Simulation summary

Ti4Co16CuNi3 (space group P-43m)
functional: PET-OMat-S (machine-learned potential)
bulk elastic modulus: 169 GPa

Al2 Cr1 Mn1 (space group P4mm, tetragonal), (110) face, 4.1 Å film
functional: HSE06 hybrid DFT
remark: doubtful
vacuum work function: 4.1 eV

Mg3 O6 Sn2 Zn1 (space group Pm, monoclinic), neutral O vacancy (next to 1 Mg and 3 Sn), 24-atom cell
functional: evGW@r2SCAN
calculated largest energy gap near the Fermi level: 1.180 eV
calculated occupied-unoccupied gap: 1.180 eV

K4NaAt5 (space group R-3m), Se substituting for At (site 2 of 3), 1 in 15
functional: r2SCAN meta-GGA
net spin magnetic moment per cell: 1 μ_B
highest spin moment of any atom: 0.819 μ_B

Co3 Ga1 Sc2 (space group R-3m, rhombohedral), neutral O interstitial, 24-atom cell
functional: r2SCAN+rVV10
density of states N(E) averaged over approximately EF ± 0.4 eV: 0.734 states/eV per atom
electron spin polarization in an energy window around EF: -33.19 %
net spin magnetic moment per cell: 11.86 μ_B
highest spin moment of any atom: 1.556 μ_B

C3 N4 Ti8 (space group C2/m, monoclinic), Si substitutional on C (site 2 of 2), 1 in 6
functional: MS0
density of states N(E) averaged over approximately EF ± 0.4 eV: 0.346 states/eV per atom

LaY5C3Se3 (space group Cm)
functional: DFT (PBEsol)
bulk elastic modulus: 100 GPa

Cu2 Nb1 Zr3 (space group P4/mmm, tetragonal)
functional: r2SCAN meta-GGA
density of states N(E) averaged over approximately EF ± 0.4 eV: 1.117 states/eV per atom

Mo8 Nb1 W3 (space group Cmmm, orthorhombic)
functional: MACE-MPA-0 (machine-learned potential)
bulk elastic modulus: 320 GPa

Pb1 Se2 (space group I4/mcm, tetragonal), Na substitutional on Pb, 1 in 8
functional: rev-vdW-DF2
energy of substitution: -0.7 eV

Cu2 La1 P2 (space group P4/nmm, tetragonal), (100) face, 8.4 Å film
functional: r2SCAN meta-GGA
surface energy per unit area: 0.8 J m⁻²

Al2 C2 Nb3 Zr1 (space group P3m1, trigonal), (11-20) face, 6.3 Å film
functional: optB88-vdW
vacuum work function: 3.1 eV

Au2 Ga2 Sb1 (space group P6_3/mmc, hexagonal)
functional: PET-OMat-S (machine-learned potential)
volume: 22 A^3/atom

Cd2 F5 K1 (space group Immm, orthorhombic), (100) face, 3.5 Å film
functional: r2SCAN meta-GGA
surface energy per unit area: 0.4 J m⁻²

Pd3AuTe8 (space group C2/m), neutral Te-on-Pd antisite (site 1 of 2), 36-atom cell
functional: HSE06 hybrid DFT
density of states N(E) averaged over approximately EF ± 0.4 eV: 0.413 states/eV per atom

Al1 In6 P1 Sb6 (space group P1, triclinic)
functional: optB88-vdW
calculated occupied-unoccupied gap: 0.000 eV